Simulation summary

compound & symmetry & case & functional & remark & result \\
\hline
SrSnP2O8 & C2/m & - & r2SCAN & - & formation energy from the elements -2.58 eV/atom \\
AuIn$_2$ & Fm-3m & -1.6% uniaxial strain along [111] & AM05 & without LO-TO splitting & highest Γ-point phonon frequency 137 cm-1 \\